When the (V(O) + W(Hf)) complex in monoclinic HfO2 (in its lowest form at each charge) is calculated with DFT-r2SCAN (remark: its two charges lie on unlike sites or axes; not checked against measurements), the (0/1-) thermodynamic transition level above the valence band edge is 3.85 eV, the pressure coefficient of ε(0/-1) − EV is 29 meV/GPa and the pressure derivative of the (0/-1) level depth below the conduction-band minimum is -24 meV/GPa.